Si(001)-(2×1) slab with the remaining surface sites passivated by hydrogen, band of the antisymmetric deformation of SiH3 bonded to Ge (2 modes per cell) at the reacting site after the step SiH3CH3(g) → SiH3* + CH3* (at neighbouring atoms of two dimers in one row (bare Ge and bare Ge)), 2.4 nm² per periodic cell by r2SCAN+rVV10 (remark: the product may have lower forms) -> harmonic band position averaged over modes with intensities as weights 941 cm^-1, harmonic vibrational frequency upon H-to-D isotopic substitution 674 cm^-1
Si3N4(0001) (β phase, clean surface), gain peak (mostly the C-H stretch of CH2 bonded to C and N) in the infrared difference spectrum (after less before, reacting groups only, field normal to the surface, 20 cm-1 line width) of the step Hf(NEtMe)4 → Hf(NEtMe)3* + NEtMe*, 1.5 nm² per periodic cell by r2SCAN+rVV10 (remark: such values missed their lab check in r2SCAN+rVV10; the product may have lower forms) -> band position (harmonic approximation) 3018 cm^-1
Ge(001)-(2×1) slab with the remaining surface sites passivated by hydrogen, band of the Ge-Si stretch of SiH3 bonded to Ge (2 modes per cell) at the reacting site after the step Si2H6(g) → SiH3* + SiH3* (at the two atoms of one dimer (bare Ge and bare Ge)), 2.6 nm² per periodic cell by PBEsol (remark: the product may have lower forms) -> harmonic band position averaged over modes with intensities as weights 337 cm^-1
amorphous SiO2 surface model (OH coverage = 4.1 nm⁻²), band of the O-H stretch of hydrogen-bonded OH bonded to Si (2 modes per cell) at the reacting site after the step O-H* + Si(nPr)(OMe)3 → O-Si(nPr)(OMe)2* + MeOH, 1.5 nm² per periodic cell by rev-vdW-DF2 (remark: such values missed their lab check in r2SCAN+rVV10; one small patch, and a learned potential made the glass; the product may have lower forms) -> harmonic band position averaged over modes with intensities as weights 3299 cm^-1
OH/H-terminated AlN(10-10) (one OH on each surface Al, one H on each surface N), band of the N-H stretch of weakly hydrogen-bonded NH bonded to three Al (6 modes per cell), 0.9 nm² per periodic cell by rev-vdW-DF2 -> harmonic band position averaged over modes with intensities as weights 3220 cm^-1
bixbyite indium(III) oxide (No. 206), H_i-V_In associate, charge -2, C1 symmetry, local vibrational mode: the 3rd highest of 3, a bend or wag of H across its bond to O by PBEsol at r2SCAN's lattice -> harmonic wavenumber ν̃ 845 cm^-1
BN (F-43m), C on B's site next to interstitial H, charge +1, C3v symmetry, local vibrational mode: the only one, mainly a stretch of N-H by HSE06 at r2SCAN's lattice (remark: rough, as the stretch pulls hard on its neighbours) -> vibrational wavenumber in the harmonic approximation using a cell with 96 sites and a single k point 2827 cm^-1
4H-silicon carbide, H_i-Ti_Si associate, 4H polytype, charge +1, Cs symmetry, local vibrational mode: the highest of 2, mainly a stretch of C-H by RPBE at r2SCAN's lattice (remark: rough, as the stretch pulls hard on its neighbours) -> harmonic wavenumber ν̃ 3104 cm^-1
hexagonal gallium(III) nitride, P_Ga, charge +2, C3v symmetry, local vibrational mode: the 3rd highest of 5, mainly a stretch of N-P by RPBE at r2SCAN's lattice (remark: may lie within the host's longitudinal optical band) -> harmonic wavenumber ν̃ 780 cm^-1
gaseous Te(OH)⁻, singlet, anion of: hydroxotellurium by ωB97X-D3(BJ) -> harmonic wavenumber of normal mode 1 of 3 in order of increasing frequency 525 cm^-1, harmonic wavenumber of normal mode 2 of 3 in order of increasing frequency 945 cm^-1, harmonic wavenumber of normal mode 3 of 3 in order of increasing frequency 3901 cm^-1
hydroxylated α-Al2O3(0001) surface with 15.3 bridging OH groups per nm², band of the bend of OH bonded to two Al and Hf (the lower in wavenumber of 2 such; 2 modes per cell) at the reacting site before the step O-H* + O-HfCl3* → (O)2HfCl2* + HCl (earlier: HfCl4 binds at O-H and loses Cl as HCl), 1.4 nm² per periodic cell by rev-vdW-DF2 (remark: such values missed their lab check in r2SCAN+rVV10) -> harmonic band position averaged over modes with intensities as weights 846 cm^-1
cubic Y2O3 (Ia-3), Si on Y's site, charge +1, C2 symmetry, local vibrational mode: the 2nd highest of 4 by RPBE at r2SCAN's lattice (remark: its lab check passed, but had no case like this) -> harmonic wavenumber ν̃ 748 cm^-1
clean Ru(0001) surface, gain peak (mostly the scissor of NH2 bonded to N and Ru) in the infrared difference spectrum (after less before, reacting groups only, field normal to the surface, 20 cm-1 line width) of the step N2H4 → NHNH2* + H* (N2H4 dissociates at a bond to H), 1.0 nm² per periodic cell by r2SCAN+rVV10 (remark: such values missed their lab check in r2SCAN+rVV10; the product may have lower forms) -> band position (harmonic approximation) 1594 cm^-1
gaseous Ti(SH)⁺, triplet, cation of: (sulfanyl)titanium by ωB97X-D3(BJ) -> harmonic wavenumber of normal mode 1 of 3 in order of increasing frequency 458 cm^-1, harmonic wavenumber of normal mode 2 of 3 in order of increasing frequency 490 cm^-1, harmonic wavenumber of normal mode 3 of 3 in order of increasing frequency 2705 cm^-1
gaseous AsOCl⁺, doublet, cation of: chlorooxoarsenic by ωB97X-D3(BJ) -> harmonic wavenumber of normal mode 1 of 3 in order of increasing frequency 177 cm^-1, harmonic wavenumber of normal mode 2 of 3 in order of increasing frequency 497 cm^-1, harmonic wavenumber of normal mode 3 of 3 in order of increasing frequency 767 cm^-1
gaseous SOCl⁻, triplet, anion of: chlorooxosulfur by ωB97X-D3(BJ) (remark: a ground state's spin is unsure) -> harmonic wavenumber of normal mode 1 of 4 in order of increasing frequency 78 cm^-1, harmonic wavenumber of normal mode 2 of 4 in order of increasing frequency 80 cm^-1, harmonic wavenumber of normal mode 3 of 4 in order of increasing frequency 140 cm^-1, harmonic wavenumber of normal mode 4 of 4 in order of increasing frequency 1147 cm^-1